DD-PBE0 on HSE06 geometries run on baddeleyite-type HfO2, Ca-N pair (Ca_Hf–N_O), charge +1, spin 1, on the O site with 3 Hf at a mean 2.08 Å, about C1 symmetry, nucleus: O with 1 N at 1.26 Å, 2 Hf at 2.30 to 2.36 Å and 1 Ca at 2.43 Å, 1.26 Å from the atom with the most spin finished: isotropic ¹⁷O hyperfine coupling a = -18.9 MHz, axial ¹⁷O hyperfine coupling b (A∥ = a + 2b) = 20.6 MHz, quadrupole coupling eQVzz/h of ¹⁷O = -8.48 MHz, net spin on the atom (in its Voronoi cell) = 0.456 electrons
DD-PBE0 on HSE06 geometries run on theta-Al2O3 [C2/m], vacancy-H pair (v_Al–H_i), charge +1, spin 3/2, on the Al site with 4 O at a mean 1.77 Å, about Cs symmetry, nucleus: O with 3 Al at 1.80 to 1.94 Å, 4.76 Å from the atom with the most spin, mean of 2 alike finished: isotropic ¹⁷O hyperfine coupling a = -15.9 MHz, axial ¹⁷O hyperfine coupling b (A∥ = a + 2b) = -26.7 MHz, quadrupole coupling eQVzz/h of ¹⁷O = -6.87 MHz, net spin on the atom (in its Voronoi cell) = 0.482 electrons
HSE06 run on m-ZrO2, Si-O pair (Si_Zr–O_i), charge +1, spin 1/2, about C1 symmetry, nucleus: O with 3 Zr at 2.05 to 2.12 Å, 2.54 Å from the atom with the most spin finished: isotropic ¹⁷O hyperfine coupling a = -1.86 MHz, axial ¹⁷O hyperfine coupling b (A∥ = a + 2b) = -3.16 MHz, quadrupole coupling eQVzz/h of ¹⁷O = 2.37 MHz, field-gradient asymmetry η = 0.18, net spin on the atom (in its Voronoi cell) = 0.015 electrons, net p spin on the atom (in its PAW sphere) = 0.014 electrons
DD-PBE0 on HSE06 geometries run on HfZrO4 [Pc], Al on Hf's site next to Ga on Hf's site, polar orthorhombic phase, Hf and Zr in alternate (001) planes, charge -1, spin 1/2, about C1 symmetry, nucleus: O with 1 Al at 2.04 Å, 1 Hf at 2.05 Å, 1 Zr at 2.18 Å and 1 O at 2.23 Å, 2.23 Å from the atom with the most spin (remark: this charge is never the stable one) finished: isotropic ¹⁷O hyperfine coupling a = -63.4 MHz, axial ¹⁷O hyperfine coupling b (A∥ = a + 2b) = -41.9 MHz, quadrupole coupling eQVzz/h of ¹⁷O = -2.98 MHz, net spin on the atom (in its Voronoi cell) = 0.253 electrons